Experiment gives BaTa2O6 (hexagonal, P6/mmm) a density of 7.65 g/cm³ (experimental density). Within r²SCAN, BaTa₂O₆ (space group Pbam) is found to have a density of 7.92 g/cm³ and a cohesive energy of 7.17 eV/atom.
Within r²SCAN, Ru₂NbAl (space group Fm3̄m) is found to have a formation energy of -0.75 eV/atom.
Within r²SCAN, K₂SrSnI₆ (space group P2₁/c) is found to have a formation energy of -1.42 eV/atom.
Hf4ReOs3 (space group I4/mmm) was studied in r²SCAN, where its density equals 17.84 g/cm³, its cohesive energy equals 7.85 eV/atom and its states at Fermi level equals 0.31 per eV per atom.
Ni₄GaGe (space group Pmc2₁) was studied in r²SCAN, where its calculated band gap equals 0.00 eV.
Within r2SCAN+U, Mn₂OF₃ (space group P1̄) is found to have a volume of 11.1 Å³/atom.
Mg₂GeTeBr₄ (space group P3̄m1) was studied in r2SCAN+rVV10, where its calculated band gap equals 0.30 eV.
Within HSEsol, K₄BeP₂ (space group R3̄m) is found to have a formation energy of -0.42 eV/atom.
K₅NaO₂Br₂ (space group Amm2) was studied in derived from HSE06 under pressure (with r2SCAN+rVV10's cells and pressures), where its size of the slope of the HSE06 band gap with the logarithm of the volume equals 2.12 eV.
Within HSE, In2ThBr6 (space group C2/c) is found to have a calculated least direct gap of 3.60 eV.
Within r²SCAN, Co₄Ni₅H (space group I4/mmm) is found to have a magnetic moment of 1.06 μB/atom.
Within r²SCAN, NaReO₄ (space group I4₁/a) is found to have an electronic permittivity by r2SCAN of 2.78.
Cs₂LiIr(CN)₆ (space group Fm3̄m) (gap: HSE06, wavelength: 589, thickness: 500) was studied in an independent-particle absorption spectrum (r2SCAN+rVV10, shifted to HSE06's gap), where its Abbe number equals 43.2.
Within r²SCAN, RbCaCl₃ (space group R3̄c) is found to have an electronic permittivity by r2SCAN of 2.56.
Cd(NH₂)I (space group Pmm2) was studied in r2SCAN+rVV10, where its calculated excess of a free layer's least direct gap over its band gap equals 0.09 eV, its depth of a free layer's highest filled level below the vacuum's equals 4.63 eV, its step in the vacuum level across a free layer equals 2.54 eV, its calculated excess of a free layer's band gap over the crystal's equals -0.30 eV and its net moment of a free layer equals 0 μB per nm².
Within r²SCAN, KTlF4 (space group I41/a) is found to have a magnetic moment of 0.00 μB/atom.
Within r2SCAN+rVV10, Na₂LiDyCl₆ (space group R3) is found to have a formation energy of -2.35 eV/atom.
Within r²SCAN, Mn₃Os₃Si₂P (space group P6̄2m) is found to have a formation energy of -0.38 eV/atom.
Experiment gives BiMnO3 (perovskite) a density of 8.43 g/cm³ (from unit-cell volume). BiMnO₃ (space group Pnma) was studied in r²SCAN, where its density equals 8.58 g/cm³ and its cohesive energy equals 4.47 eV/atom.
ordered Mg₀.₅Zn₀.₅S (space group I4̄2d) was studied in HSE, where its volume equals 21.4 Å³/atom.
LiIrAs (space group P4/nmm) was studied in r²SCAN, where its magnetic moment equals 0.00 μB/atom.
La₅Mn₂Si₂H₁₀ (space group I4/mmm) was studied in r²SCAN, where its formation energy equals -0.70 eV/atom.
Within r²SCAN, RbSCN (space group Cm) is found to have a magnetic moment of 0.00 μB/atom.
Within r2SCAN+rVV10, K₂MnBr₆ (space group Fm3̄m) is found to have a shear modulus of 10 GPa and a Young's modulus of 25 GPa.